Computed values

r²SCAN predicts that molybdenum gallium nitride (Mo2GaN) [Cmcm] has a magnetic moment of 0.00 μB/atom.
r²SCAN predicts that Cd10GdNaO8S4 [P1] (remark: the magnetic order is undecided) has a largest atomic magnetic moment of 6.82 μB.